Task: estimate the r2SCAN meta-GGA result for the Σ3 (112) symmetric tilt grain boundary about the [1-10] axis in CsCl-type RuAl, with Ta substituting for Ru (solute coverage of 4.59 nm⁻²) (remark: the solute changed the boundary's structure).
Answer: shortest Ta-Ru distance 2.51 Å, shortest Ta-Al distance 2.59 Å, Bader charge of the Ta solute 0.48 e and expansion normal to the boundary, relative to the clean one 0.15 Å